Computed values

[r²SCAN] hexagonal BN, carbon substituting for boron paired with a nitrogen monovacancy, experimental lattice parameters, charge state +1, Cs symmetry: mean separation of the defect's carbon atom from 2 neighbouring nitrogen atoms = 1.334 Å, net integrated spin magnetization = 1 μ_B